{"formula": "amorphous AlOF", "case": "reaction Al(CH3)* + F* + Al(CH3)3(g) → Al(CH3)2* + AlF(CH3)2(g) at a top Al atom (originally bonded to 4 F and 2 O), in a rebuilt form of the surface, 1.39 nm² cell", "xc": "RPBE//r²SCAN+rVV10", "remark": "not checked against measurements; a state may be metastable; one site of one small amorphous model", "ligand-uptake reaction energy [eV]": 0.97}
{"formula": "CuAu-ordered GaAlAs2", "sg": "P-4m2", "case": "Ba on Ga's site, an ordered alloy", "xc": "r²SCAN with HSE06 band edges", "remark": "such peaks were too low in GaN; this method missed its lab check on levels", "peak photon energy emitted if electron capture by the 0 charge state is radiative [eV]": 0.86}
{"formula": "decomposition of surface-bound CH3O to surface-bound CH3 and oxygen adatom on Rh(211)", "xc": "optB88-vdW//rev-vdW-DF2", "remark": "the same calculation in rev-vdW-DF2 missed its lab check", "reaction barrier measured from the adsorbed reactant [eV]": 1.48}
{"formula": "dried amorphous SiO2 surface with strained, exposed Si and a free OH density of 1.4 nm⁻²", "case": "C atom (bonded to 3 H and S) of intact adsorbed MeSO3H, adsorption density 0.69 nm⁻²", "xc": "HSE06 ΔSCF on r²SCAN+rVV10 geometries", "remark": "not checked against measurements; one small patch, and a learned potential made the glass; the surface is metastable, as it has a lower form; at best metastable, as a reacted form is lower", "C 1s core-level shift (CLS) referenced to C with 3 H and one S as bonded neighbors in the free methanesulfonic acid molecule [eV]": 0.11}
{"formula": "Cl-covered Ir(111) (1.0 Cl atoms per nm² on the terrace)", "case": "etch step *IrCl3 + *Cl → IrCl4(g) (the Ir is an adatom, and takes Cl from the terrace), in-plane supercell area: 1.02 nm2", "xc": "r²SCAN+rVV10", "remark": "not checked against measurements; the open-shell product is less sure", "highest overall barrier between any state and a later state, with the desorption step counted [eV]": 5.18}
{"formula": "bare RuAl(110)", "case": "surface Ru atom (bonded to H, 6 Al and 4 Ru, and to C of the adsorbate; 0.1 Å above the adsorbate-free surface's top heavy atom; one of 3 alike) beside reacted (benzene)(1,3-cyclohexadiene)ruthenium (split into C12H13Ru (on Al and Ru) and H (on Ru)), coverage 1.00 per nm²", "xc": "PBEsol ΔSCF on r²SCAN+rVV10 geometries", "remark": "its lab check passed, but had no case like this; its calibration, in a metal, may not carry over; other products may be lower", "BE(Ru 3d5/2) relative to the Fermi edge with single-line experimental calibration [eV]": 279.03}
{"formula": "CH3O on Pt(111)", "case": "periodic surface cell of 1.29 square nanometres", "xc": "rev-vdW-DF2", "φ (coverage 6.2 nm⁻²) [eV]": 4.70, "adsorbate Bader charge, averaged over the adlayer, at 6.2 adsorbates/nm² [e]": -0.33, "φ (coverage 7.8 nm⁻²) [eV]": 4.61, "adsorbate Bader charge, averaged over the adlayer, at 7.8 adsorbates/nm² [e]": -0.35, "φ (coverage 8.6 nm⁻²) [eV]": 4.59, "adsorbate Bader charge, averaged over the adlayer, at 8.6 adsorbates/nm² [e]": -0.32}
{"formula": "gas-phase dissociative electron attachment e⁻ + TiF3(NMe2) → TiF3 + NMe2⁻", "xc": "ωB97M-V//ωB97X-D3(BJ)", "remark": "not checked against measurements", "thermochemical threshold at 0 K [eV]": 2.55}
{"formula": "the reaction MoO2Br2(g) + 5 SiH3N(CH3)2(g) → MoSi2(s) + 5 CH3NCH2(g) + SiBr2(g) + 2 SiO(g) + 10 H2(g)", "xc": "optB88-vdW//rev-vdW-DF2", "remark": "this method missed its lab check, putting depositions too far uphill", "electronic contribution to the reaction energy [eV]": 9.14, "reaction Gibbs energy at 200 °C with all gaseous species at partial pressures of 1 bar [eV]": 0.64, "reaction Gibbs energy at 300 °C with all gaseous species at partial pressures of 1 bar [eV]": -0.86, "reaction Gibbs energy at 400 °C with all gaseous species at partial pressures of 1 bar [eV]": -2.38}
{"formula": "amorphous indium gallium zinc oxide with an atomic ratio of In:Ga:Zn = 5:1:6", "case": "In atom (bonded to 5 O; 3.11 Å from the defect) at an O vacancy holding two H (charge 0; as two H on metals; the missing O was bonded to 1 In and 3 Zn; nearest metals Zn at 1.9 Å, Zn at 1.9 Å, In at 2.1 Å, Zn at 2.2 Å and In at 3.6 Å)", "xc": "LAK on r²SCAN geometries", "remark": "such values missed their lab check, which had only other elements; a learned potential made the glass", "QCC C_Q for In-115 [MHz]": 324}
{"formula": "O2 adsorbed on bare monoclinic HfO2(001)", "case": "coverage 0.95 per nm², intact", "xc": "RPBE-D3//r²SCAN+rVV10", "remark": "not checked against measurements; the surface is metastable, as it has a lower form", "adsorption energy E_ads (negative = exothermic) [eV]": 0.24}
{"formula": "3-layer stack of WSi2N4 in AbBcBbA BcCaCcB CbBaBbC stacking", "case": "registry given bottom first, anions in caps", "xc": "rev-vdW-DF2 with spin-orbit coupling", "remark": "not checked against measurements", "ΔV (electrostatic potential averaged over atomic sites, layer 2 − layer 1, counted from the bottom) [mV]": 141.4, "ΔV (electrostatic potential averaged over atomic sites, layer 3 − layer 2, counted from the bottom) [mV]": -0.7}
{"formula": "gas-phase ion-pair formation e⁻ + C6H5I → Ph⁺ + I⁻ + e⁻", "case": "parent molecule: iodobenzene", "xc": "PBE0-D3(BJ)//ωB97X-D3(BJ)", "remark": "not checked against measurements", "thermochemical threshold at 0 K [eV]": 8.13}
{"formula": "gas-phase dissociative ionization e⁻ + GeCl3(NHMe) → GeCl2(NHMe) + Cl⁺ + 2 e⁻", "xc": "ωB97M-V//ωB97X-D3(BJ)", "remark": "not checked against measurements", "thermochemical threshold at 0 K [eV]": 16.82}
{"formula": "TiCuSi", "sg": "#62", "case": "after r2SCAN structural relaxation, unit cell with b < a < c", "xc": "LAK", "mean Fermi velocity vF [×10⁵ m/s]": 2.76}
{"formula": "amorphous TiO2 with 4.1 OH per nm²", "case": "reaction MoCl5 → MoCl4* + Cl* at a full inhibitor layer of bis(dimethylamino)dimethylsilane (bound by SiMe2(NMe2)2 + H* → SiC4H12N* + C2H7N; 2.0 per nm²), 1.46 nm² cell, gas at 10 Pa", "xc": "transition-state theory on r²SCAN+rVV10", "remark": "not checked against measurements; in the adsorbed product the ligand only bridges to the surface; one patch of a glass that a learned potential made; the adsorbed precursor is ionized, so this holds only at about one per cell; the product can fall back, so it assumes a further step that takes 1 s; with estimated vibrations", "log10 of the net rate per site in s⁻¹ at 250 °C, for this reaction in the absence of competing ones": -6.7, "log10 of the net rate per site in s⁻¹ at 400 °C, for this reaction in the absence of competing ones": -8.3, "log10 of the net rate per site in s⁻¹ at 550 °C, for this reaction in the absence of competing ones": -9.4}
{"formula": "gas-phase DEA channel (CF3)2CO + e⁻ → CF3CO⁻ + CF3", "case": "parent molecule: hexafluoroacetone", "xc": "r²SCAN-D4//ωB97X-D3(BJ)", "remark": "not checked against measurements", "thermochemical threshold at 0 K [eV]": 1.87}
{"formula": "amorphous indium gallium zinc oxide with an atomic ratio of In:Ga:Zn = 5:1:3", "case": "O atom (bonded to 3 In; 2.81 Å from the defect) at an O vacancy holding one H (charge +1; as H on metal; the missing O was bonded to 3 In and 1 Zn; nearest metals Zn at 1.8 Å, In at 2.2 Å, In at 2.3 Å, In at 2.5 Å and In at 3.6 Å)", "xc": "HSE06 on r²SCAN geometries", "remark": "such values missed their lab check; a learned potential made the glass", "oxygen-17 quadrupolar coupling C_Q [MHz]": 5.14}
{"formula": "aqueous cleavage of the Si-O bond of Si(OH)2-O in the ring Si(OH)2O(Si(OH)2O)3 (a cluster model of SiO2) by water (helped by H3PO4)", "case": "microsolvated by 3 extra waters, 1 mol/L etchant, associative route, not the most favorable path found", "xc": "r²SCAN-D4/SMD//B3LYP-D4", "remark": "this method missed its lab check", "largest free energy barrier at 25 °C measured from the reactants or any preceding minimum [kJ mol⁻¹]": 89.0}
{"formula": "Cu", "sg": "#225", "case": "(111) cleavage with He occupying interstitial sites on the fracture plane, Γ_He = 4.52 nm⁻² (1 per 4 primitive 2D cells), cell charge q = 0, cut between atomic planes spaced by 2.06 Å, post-cleavage state with He on the geometry-optimized surface", "xc": "r²SCAN", "He Bader charge [e]": 0.00, "d_min(He-Cu) [Å]": 3.768}
{"formula": "low-density amorphous InGaZnO4 (4.75 g/cm³)", "case": "In atom (neighbours O at 2.14, 2.14, 2.15, 2.19, 2.23 and 2.48 Å; nearest metal Ga at 3.09 Å; 3.83 Å from the defect) at an O vacancy holding one H (charge 0; as H on metal; the missing O was bonded to 2 Ga and 1 Zn; nearest metals Zn at 1.7 Å, Ga at 1.7 Å, Ga at 2.7 Å, Ga at 3.6 Å and In at 3.8 Å)", "xc": "LAK on r²SCAN geometries", "remark": "not checked against measurements; a learned potential made the glass; it may ionize in a larger cell; the isotropic part lacks core polarization; this form is never the stable one in HSE06", "isotropic ¹¹⁵In HFCC [MHz]": 144, "¹¹⁵In HFCC (smallest-magnitude principal component) [MHz]": 141, "principal value of A(¹¹⁵In) with the second-largest magnitude [MHz]": 141, "principal value of A(¹¹⁵In) with the largest magnitude [MHz]": 150}
{"formula": "SiH3SiH2 surface species on an WSi2(112) slab (tetragonal, Si-terminated)", "xc": "rev-vdW-DF2", "total net Bader charge summed over the adsorbate atoms [e]": 0.03, "work function change upon adsorption at one adsorbate per 1.24 nm² [eV]": -0.03, "largest harmonic frequency of the adsorbed species [1/cm]": 2147}
{"formula": "vacancy-compensated Mg-doped ZrO2 (monoclinic, P21/c) with 3.12% Mg on cation sites and 1.56% vacancies on O sites", "case": "film constrained in plane to the (001) net of the polar phase, biaxially strained by -1%, own lowest-energy orientation, alloy modeled by one Zr31MgO63 SQS", "xc": "r²SCAN+rVV10", "mass per unit volume [g/cm^3]": 5.823, "effective polar phonon frequency [1/cm]": 360}
{"formula": "amorphous In-Ga-Zn oxide (In:Ga:Zn = 2:3:1)", "case": "O atom (bonded to 2 Ga and 2 Zn; 3.18 Å from the defect) at an O vacancy (charge 0; the missing O was bonded to 1 In and 2 Ga; nearest metals In at 1.4 Å, Ga at 2.0 Å, Ga at 2.5 Å, Zn at 3.5 Å and Ga at 3.5 Å)", "xc": "LAK on r²SCAN geometries", "remark": "such values missed their lab check; a learned potential made the glass", "oxygen-17 quadrupolar coupling C_Q [MHz]": -2.27}
{"formula": "gaseous SnHCl⁺", "case": "doublet, rearranged, cation of: chlorohydridotin", "xc": "ωB97X-D3(BJ)", "stockholder (Hirshfeld) charge on Sn [e]": 0.68, "stockholder (Hirshfeld) charge on H [e]": 0.19, "stockholder (Hirshfeld) charge on Cl [e]": 0.12, "Hirshfeld spin on Sn": 0.96, "Hirshfeld spin on H": 0.01, "Hirshfeld spin on Cl": 0.03}
{"formula": "amorphous oxide of Ga and Zn in the atomic ratio 5:1", "case": "Ga atom (neighbours O at 1.82, 1.85, 1.87 and 1.87 Å; nearest metal Ga at 3.02 Å; 4.5 Å from the defect) at an O vacancy holding one H (charge 0; as H on metal; the missing O was bonded to 2 Ga and 1 Zn; nearest metals Ga at 1.8 Å, Zn at 2.0 Å, Ga at 2.2 Å, Ga at 2.6 Å and Ga at 2.8 Å)", "xc": "r²SCAN", "remark": "not checked against measurements; a learned potential made the glass; this method's Ga and In couplings were 30 to 70% too small in two measured radicals; the isotropic part lacks core polarization; this form is never the stable one in HSE06", "⁶⁹Ga isotropic hyperfine coupling constant [MHz]": 87.8, "⁶⁹Ga hyperfine tensor eigenvalue closest to zero [MHz]": 85.5, "⁶⁹Ga hyperfine principal value (intermediate in magnitude) [MHz]": 85.6, "largest-magnitude principal value of the ⁶⁹Ga hyperfine tensor [MHz]": 92.3}
{"formula": "the gas-phase reaction Rh(MeCp)(chd) → Rh(cyclo[CH2CHCHCHCHCH]) + cyclo[C(CH3)CHCH2CHCH]", "case": "chd: 1,3-cyclohexadiene", "xc": "optB88-vdW//PBE0-D3(BJ)", "remark": "not checked against measurements; a ground state's spin is unsure", "ΔrH(298 K) [kJ mol⁻¹]": 325.9}
{"formula": "the gas-phase dissociative electron attachment e⁻ + Ge(allyl)2 → Ge(allyl)⁻ + allyl", "xc": "ωB97M-V//ωB97X-D3(BJ)", "remark": "not checked against measurements", "thermochemical threshold at 0 K [eV]": 1.40}
{"formula": "Ni segregated at the Σ5 (310)[001] symmetric tilt grain boundary in fcc Ag", "case": "one solute per 1.07 nm² of boundary area", "xc": "GGA-PBEsol", "remark": "the same calculation in r2SCAN missed its lab check", "ΔE_seg for the most stable segregation site, bulk Ag substitutional reference (negative = attractive) [eV]": -0.28}
{"formula": "free-standing (011) slab of monoclinic (P21/c) Hf0.5Zr0.5O2 with 8 cation layers", "case": "cations ordered in alternating Hf and Zr planes, 2 H2O per surface, in-plane cell area 38 Å²", "xc": "r²SCAN+rVV10", "remark": "not checked against measurements; sensitive to the arrangement of H", "relaxation of the metal-layer spacing d_7,8 compared with the bulk crystal (first layer on the side with the higher vacuum energy level) [%]": 1.0}
{"formula": "polar o-phase (Pca21) HfO2 containing uncompensated O vacancies at a site concentration of 3.12%", "case": "(001) thin film biaxially strained by +2%, Hf32O62 simulation cell", "xc": "r²SCAN+rVV10", "mass per unit volume [g/cm^3]": 10.271, "effective polar phonon frequency [1/cm]": 293}
{"formula": "chromium–strontium neutral-atom pair in isolation", "case": "lowest-energy electronic state found", "xc": "scalar-relativistic r²SCAN", "energy gap between the two lowest electronic configurations found at 1.8 Å [eV]": 0.45, "energy gap between the two lowest electronic configurations found at 2 Å [eV]": 0.47, "energy gap between the two lowest electronic configurations found at 2.2 Å [eV]": 0.06, "energy gap between the two lowest electronic configurations found at 2.4 Å [eV]": 0.30, "energy gap between the two lowest electronic configurations found at 2.6 Å [eV]": 0.53, "energy gap between the two lowest electronic configurations found at 2.8 Å [eV]": 0.69}